DFT results

* In₂AlGaP₂As₂ [Fmm2], Pb incorporated on the Al sublattice, 1 of 4 replaced: r2SCAN meta-GGA lattice constant a 8.234 Å, lattice constant b 8.268 Å, lattice constant c 11.70 Å, mean distance from the doped site to its 4 nearest neighbours 2.733 Å, change in volume per atom 2.903 %
* ordered Ga$_{0.5}$Al$_{0.5}$P [Pmc2$_{1}$], Zn dopant on an Al site (ZnAl), 1/8 substitution: GGA-PBE lattice constant a 3.872 Å, lattice constant b 6.716 Å, lattice constant c 6.405 Å, mean distance from the doped site to its 4 nearest neighbours 2.376 Å, change in volume per atom -0.198 %
* molybdenum (Mo), substitutional vanadium, 1/32 substitution: DFT-LDA lattice constant a 3.104 Å, mean distance from the doped site to its 8 nearest neighbours 2.673 Å, change in volume per atom -0.523 %
* Fe4PbAs [P4mm]: GGA-PBEsol lattice constant a 3.829 Å, lattice constant c 6.024 Å, density 9.504 g/cm³, mean distance to the nearest neighbour 2.460 Å, mean distance from Pb to its 9 nearest neighbours 2.735 Å